DFT results

HfZrInN [P2/m], 1 + 1 superlattice by r2SCAN -> ΔEf -1.18 eV per atom
SmInTeSe [R3m], 1 + 1 superlattice by PBEsol -> calculated bandgap 0.00 eV